According to PBEsol, ordered MnCoSi0.5Ge0.5(11-20) surface (space group P-6m2, No. 187) (6.0 Å thick layer) has a near-Fermi-level density of states (DOS, window half-width ≈ 0.2 eV) of 0.945 states/eV per atom, a spin polarization near the Fermi level of -10.21 % and a largest on-site spin moment of 2.655 Bohr magnetons.

According to HSE06, vanadium at the titanium position in SnB2TiO6 (space group R-3, No. 148) (on 1 of 4 sublattice sites) (remark: doubtful) has a calculated largest eigenvalue gap in the neighborhood of the Fermi level of 1.900 eV.